Computed values

Within PBE0@PBE, zincblende zinc monoxide is found to have a theoretical band gap of 3.16 eV. In the lab, it shows a band gap of 3.27 eV (zinc blende).

Within GGA-PBEsol, orthorhombic Ni₂Cu₃ in #71 is found to have a density of states within about 0.2 eV of the Fermi level of 0.926 states/eV per atom, a spin polarisation near the Fermi level of -44.09 % and a largest spin moment on one atom of 0.252 μB.

monoclinic Au₂InSb in #11 was studied in PBE+D3(BJ) (remark: doubtful), where its density of states within about 0.2 eV of the Fermi level equals 0.397 states/eV per atom.

Within MACE-MPA-0 (machine-learned potential), hexagonal Nb₂MoCN₂ in #187 is found to have a formation energy of -0.55 eV per atom.

rhombohedral indium metal (In) in #166 was studied in WC, where its density of states within about 0.2 eV of the Fermi level equals 0.417 states/eV per atom and its mean Fermi velocity equals 14.66 10⁵ m/s.

tetragonal Ti₂CO₂ in #119 was studied in GGA-PBEsol, where its theoretical smallest direct gap equals 0.838 eV.

Within r²SCAN, ZrHfGe2Si2 in C2 is found to have a lattice constant a of 5.149 Å, a lattice constant b of 8.788 Å, a lattice constant c of 5.195 Å, a density of 7.664 g/cm³, a mean distance to the nearest neighbour of 2.678 Å and a mean distance from Hf to its 10 nearest neighbours of 2.860 Å.

the CsCl-type PdIn (110) surface (6.9 Å film) was studied in GGA-PBEsol, where its density of states within about 0.2 eV of the Fermi level equals 0.512 states/eV per atom.